{"compound": "RuIrCu", "space_group": "P4/nmm, #129", "method": "r²SCAN", "N(EF) including spin-orbit coupling [per eV per atom]": 0.72, "binding energy per atom relative to free atoms (SOC included) [eV/atom]": 5.43}
{"compound": "Ba2MgIr4Ge4", "space_group": "Cmcm, #63", "method": "r²SCAN", "N(EF) including spin-orbit coupling [per eV per atom]": 0.42}